HSE06+D3 predicts that C14H14N4O4 [P-1] (at 0.5 GPa) has a calculated min. direct gap of 3.176 eV. r2SCAN+D3(BJ) gives triclinic C4H20Cl6Ir2O6 [P-1] (+1.5% uniaxial deformation along [100]) a mean atomic volume of 11 Å³ per atom. r2SCAN meta-GGA predicts that tetragonal AsMnNaO4 [I-4] has a largest local spin magnetic moment μ_spin of 4.363 μ_B. PBEsol+U gives monoclinic AlCu2InO4 [P2/m] an electron effective mass m* of 0.48 m_e. r2SCAN+D3(BJ) predicts that trigonal BS [P-3m1] has a modulus of rigidity (Hill average) of 42.79 GPa, an E_VRH of 103.4 GPa, an elastic stiffness constant C11 of 317.0 GPa, an elastic stiffness constant C12 of 37.74 GPa and an elastic stiffness constant C13 of 8.23 GPa. DFT (PBEsol) gives orthorhombic CdO3Zn2 [Cmc2_1] a calculated min. direct gap of 0.192 eV. PBEsol+SOC gives tetragonal Al4CeIrSn2 [P4/mmm] a largest local spin magnetic moment μ_spin of 0.758 μ_B and a largest orbital moment magnitude on any atom of 0.655 μ_B. B1WC gives monoclinic BaBiLaO6Sr [Cm] (lattice fixed to that of BaSrLaTaO6) a calculated band-gap energy of 3.7 eV.